First-principles data

According to r2SCAN+rVV10, LaTe2O5Cl in P-1 has a net moment of 0.00 μB/atom.
At the r2SCAN+rVV10 level, NbSe<sub>2</sub>I<sub>2</sub> in C2/m, no. 12 shows a net moment of 0.00 μB/atom.